[HSE06] Rb-Ba-Bi compound RbBaBi in Pnma, no. 62: total magnetic moment per atom = 0.0 μB per atom